Simulation summary

crystal & space group & functional & remark & position of the strongest IR peak (HSE06) [1/cm] \\
\hline
Sr$_2$Mn$_2$BiSbH$_2$ & P4mm, No. 99 & HSE & with a line 89% as strong at 732 cm⁻¹ & 786 \\
MgGa$_2$SiAs$_4$ & I-42m, No. 121 & HSE & with a line 87% as strong at 394 cm⁻¹ & 249 \\
Ag$_2$MgGeS$_4$ & Pc, No. 7 & HSE & with a line 97% as strong at 338 cm⁻¹ & 393 \\
AlAsTe & Pnma, No. 62 & HSE06+D3 & relaxed again to a c axis 6% shorter than its try's, with a line 91% as strong at 384 cm⁻¹ & 267 \\
BaLa2GeTe2 & P-3m1 & HSE & with a line 93% as strong at 98 cm⁻¹ & 116 \\
InAsS & Pnma, No. 62 & HSE06+D3 & relaxed again to a volume 8% smaller than its try's, with a line 80% as strong at 187 cm⁻¹ & 286 \\
AgZn$_2$InTe$_4$ & I-4, No. 82 & HSE & with a line 82% as strong at 164 cm⁻¹ & 170 \\
ZrSnO3 & R-3 & HSE06+D3 & with a line 81% as strong at 260 cm⁻¹ & 410 \\
lead sulphide (PbS) & Pnma, No. 62 & HSE06+D3 & with a line 81% as strong at 125 cm⁻¹ & 99 \\